{"compound": "orthorhombic MgRh₂", "space_group": "Pnma, orthorhombic", "method": "r2SCAN+rVV10", "plasma energy along the a direction [eV]": 3.08, "plasma frequency ω_p along b [eV]": 3.63, "ω_p,c [eV]": 3.06, "intraband plasma frequency maximised over crystal directions [eV]": 3.63}
{"compound": "tetragonal LiZn₃Se₄", "space_group": "I-42m, tetragonal", "method": "r2SCAN+rVV10", "plasma energy along the a direction [eV]": 2.88, "plasma frequency ω_p along b [eV]": 2.88, "ω_p,c [eV]": 2.89, "intraband plasma frequency maximised over crystal directions [eV]": 2.89}
{"compound": "Li2Ag", "space_group": "P6/mmm", "method": "r2SCAN+rVV10", "plasma energy along the a direction [eV]": 6.66, "plasma frequency ω_p along b [eV]": 6.66, "ω_p,c [eV]": 6.69, "intraband plasma frequency maximised over crystal directions [eV]": 6.69}
{"compound": "monoclinic Cs₂Pd₃Bi₂", "space_group": "C2/m, monoclinic", "method": "r2SCAN+rVV10", "plasma energy along the a direction [eV]": 2.59, "plasma frequency ω_p along b [eV]": 4.31, "ω_p,c [eV]": 1.95, "intraband plasma frequency maximised over crystal directions [eV]": 4.31}
{"compound": "In3Te2Se2", "space_group": "C2/m", "method": "r2SCAN+rVV10", "plasma energy along the a direction [eV]": 2.60, "plasma frequency ω_p along b [eV]": 3.78, "ω_p,c [eV]": 3.94, "intraband plasma frequency maximised over crystal directions [eV]": 3.94}
{"compound": "Mg2RhGe", "space_group": "P63/mmc", "method": "r2SCAN+rVV10", "plasma energy along the a direction [eV]": 6.23, "plasma frequency ω_p along b [eV]": 6.23, "ω_p,c [eV]": 1.52, "intraband plasma frequency maximised over crystal directions [eV]": 6.23}
{"compound": "monoclinic NiRh₂Se₄", "space_group": "C2/m, monoclinic", "method": "r2SCAN+rVV10", "plasma energy along the a direction [eV]": 1.81, "plasma frequency ω_p along b [eV]": 1.55, "ω_p,c [eV]": 1.74, "intraband plasma frequency maximised over crystal directions [eV]": 1.84}
{"compound": "hexagonal MoSn₂", "space_group": "P6₂22, hexagonal", "method": "r2SCAN+rVV10", "plasma energy along the a direction [eV]": 2.83, "plasma frequency ω_p along b [eV]": 2.83, "ω_p,c [eV]": 1.52, "intraband plasma frequency maximised over crystal directions [eV]": 2.83}
{"compound": "tetragonal K₃Nb₈O₁₀F₄", "space_group": "P4mm, tetragonal", "method": "r2SCAN meta-GGA", "plasma energy along the a direction [eV]": 2.53, "plasma frequency ω_p along b [eV]": 2.53, "ω_p,c [eV]": 0.03}
{"compound": "padmaite (BiPdSe)", "method": "r2SCAN+rVV10", "plasma energy along the a direction [eV]": 2.90, "plasma frequency ω_p along b [eV]": 2.90, "ω_p,c [eV]": 2.90, "intraband plasma frequency maximised over crystal directions [eV]": 2.90}
{"compound": "orthorhombic Ge₄SbTe₅", "space_group": "Immm, orthorhombic", "method": "r2SCAN+rVV10", "plasma energy along the a direction [eV]": 4.21, "plasma frequency ω_p along b [eV]": 4.29, "ω_p,c [eV]": 4.47, "intraband plasma frequency maximised over crystal directions [eV]": 4.47}
{"compound": "tetragonal Mg₇Ga", "space_group": "P4/mmm, tetragonal", "method": "r2SCAN+rVV10", "plasma energy along the a direction [eV]": 7.10, "plasma frequency ω_p along b [eV]": 7.10, "ω_p,c [eV]": 6.87, "intraband plasma frequency maximised over crystal directions [eV]": 7.10}
{"compound": "trigonal Bi₄InSe₇", "space_group": "P-3m1, trigonal", "method": "r2SCAN+rVV10", "plasma energy along the a direction [eV]": 1.80, "plasma frequency ω_p along b [eV]": 1.80, "ω_p,c [eV]": 0.62, "intraband plasma frequency maximised over crystal directions [eV]": 1.80}
{"compound": "trigonal InSn₂Te₃", "space_group": "P-3m1, trigonal", "method": "r2SCAN+rVV10", "plasma energy along the a direction [eV]": 3.67, "plasma frequency ω_p along b [eV]": 3.67, "ω_p,c [eV]": 4.24, "intraband plasma frequency maximised over crystal directions [eV]": 4.24}
{"compound": "tetragonal CaAg₃Ge", "space_group": "P4/nmm, tetragonal", "method": "r2SCAN+rVV10", "plasma energy along the a direction [eV]": 3.57, "plasma frequency ω_p along b [eV]": 3.57, "ω_p,c [eV]": 5.22, "intraband plasma frequency maximised over crystal directions [eV]": 5.22}
{"compound": "alpha-MoSi₂", "method": "r2SCAN+rVV10", "plasma energy along the a direction [eV]": 2.17, "plasma frequency ω_p along b [eV]": 2.17, "ω_p,c [eV]": 2.66, "intraband plasma frequency maximised over crystal directions [eV]": 2.66}
{"compound": "Hf3CS3", "space_group": "P21/m", "method": "r2SCAN+rVV10", "plasma energy along the a direction [eV]": 1.18, "plasma frequency ω_p along b [eV]": 3.80, "ω_p,c [eV]": 1.38, "intraband plasma frequency maximised over crystal directions [eV]": 3.80}
{"compound": "orthorhombic InSnBi", "space_group": "Pnma, orthorhombic", "method": "r2SCAN+rVV10", "plasma energy along the a direction [eV]": 5.90, "plasma frequency ω_p along b [eV]": 6.67, "ω_p,c [eV]": 5.40, "intraband plasma frequency maximised over crystal directions [eV]": 6.67}
{"compound": "monoclinic Bi₃InTe₄", "space_group": "Pm, monoclinic", "method": "r2SCAN+rVV10", "plasma energy along the a direction [eV]": 1.11, "plasma frequency ω_p along b [eV]": 1.09, "ω_p,c [eV]": 0.69, "intraband plasma frequency maximised over crystal directions [eV]": 1.11}
{"compound": "B1 LaTe", "method": "r2SCAN+rVV10", "plasma energy along the a direction [eV]": 5.08, "plasma frequency ω_p along b [eV]": 5.08, "ω_p,c [eV]": 5.08, "intraband plasma frequency maximised over crystal directions [eV]": 5.08}
{"compound": "cubic Au₃Tl₂Te₂", "space_group": "I2₁3, cubic", "method": "r2SCAN+rVV10", "plasma energy along the a direction [eV]": 3.22, "plasma frequency ω_p along b [eV]": 3.22, "ω_p,c [eV]": 3.22, "intraband plasma frequency maximised over crystal directions [eV]": 3.22}
{"compound": "AuTe2I", "space_group": "Pmma", "method": "r2SCAN+rVV10", "plasma energy along the a direction [eV]": 0.58, "plasma frequency ω_p along b [eV]": 1.35, "ω_p,c [eV]": 0.79, "intraband plasma frequency maximised over crystal directions [eV]": 1.35}
{"compound": "tetragonal Nb₃Al₂", "space_group": "P4/mbm, tetragonal", "method": "r2SCAN+rVV10", "plasma energy along the a direction [eV]": 2.80, "plasma frequency ω_p along b [eV]": 2.80, "ω_p,c [eV]": 4.80, "intraband plasma frequency maximised over crystal directions [eV]": 4.80}
{"compound": "monoclinic Sc₃In₂Te₆", "space_group": "C2/m, monoclinic", "method": "r2SCAN+rVV10", "plasma energy along the a direction [eV]": 2.05, "plasma frequency ω_p along b [eV]": 1.84, "ω_p,c [eV]": 2.28, "intraband plasma frequency maximised over crystal directions [eV]": 2.29}